Computed values

CaRuGa2 in Pnma, (100) surface, 11.0 Å film by r2SCAN+SOC -> N(E) within ~0.2 eV of EF 0.474 states/eV per atom
AuBi2Te in R-3m, (11-20) surface, 4.2 Å film by SOGGA -> N(E) within ~0.2 eV of EF 0.364 states/eV per atom
PtCoGe in P3m1, (11-20) surface, 4.0 Å film by BEEF-vdW -> N(E) within ~0.2 eV of EF 0.785 states/eV per atom, electron spin polarization in an energy window around EF -36.36 %, highest spin moment of any atom 1.784 μ_B
PdCuZnAl in F-43m by DFT (PBEsol) -> N(E) within ~0.2 eV of EF 0.276 states/eV per atom, Fermi-surface average of vF 11.54 10⁵ m/s, arithmetic mean of the Voigt and Reuss shear moduli 38.11 GPa, VRH Young's modulus 105.5 GPa, elastic stiffness c11 164.4 GPa, elastic stiffness c12 146.3 GPa
(10-10)-oriented Sc4RhPd2Au surface in R-3m, 4.0 Å film by DFT (r2SCAN) -> N(E) within ~0.2 eV of EF 0.700 states/eV per atom
Ag2Cu2In in R-3m by DFT (LDA) -> N(E) within ~0.2 eV of EF 0.283 states/eV per atom
Ag3Al, (11-20) thin film, about 9 Å thick by DFT (r2SCAN) -> N(E) within ~0.2 eV of EF 0.291 states/eV per atom
InGaPSb in P3m1 by r2SCAN+D3(BJ) -> N(E) within ~0.2 eV of EF 0.112 states/eV per atom
Cu3Si2 in R-3m by r2SCAN+D4 -> N(E) within ~0.2 eV of EF 0.233 states/eV per atom
Pb6Se5 in C2/m, (010) surface, 19.0 Å film by DFT (r2SCAN) -> N(E) within ~0.2 eV of EF 0.247 states/eV per atom
Ba2PtAuAl4 in Amm2 by DFT (r2SCAN) -> N(E) within ~0.2 eV of EF 0.494 states/eV per atom
Ba3Ca in P4/mmm, (110) surface, 6.8 Å film by TM -> N(E) within ~0.2 eV of EF 1.621 states/eV per atom